Simulation summary

adsorbate-free Ru(0001), surface Ru atom (bonded to 9 Ru, and to O of the adsorbate; level with the adsorbate-free surface's top heavy atom; one of 5 alike) beside reacted MeSO3H (split into CH3O2S (on Ru) and OH (on Ru)), coverage 0.99 × 10¹⁴ cm⁻² by r2SCAN on r2SCAN+rVV10 geometries (remark: other products may be lower) -> ground-state partial charge on Ru from Bader analysis 0.13 e, final-state Bader charge of Ru, including the core-hole charge -0.16 e, difference between the highest and lowest initial-state Ru 3d5/2 shifts of like atoms 0.08 eV